Formula  Symmetry  System  Theory  Remark  Result
Ag<sub>2</sub>InAlO<sub>4</sub>  P-3m1  substitutional F impurity at the O site (FO), 2d site at (1/3, 2/3, 0.09)  r2SCAN with HSE06 band edges  -  transition level above valence band (+1/0) 1.99 eV; transition level below conduction band (+1/0) 0.06 eV
γ-TeO2  P212121  O vacancy, site 4a at 0.23 0.36 0.54  hybrid DFT (HSE06)  further charges may be stable  transition level above valence band (+2/0) 2.02 eV; transition level below conduction band (+2/0) 2.23 eV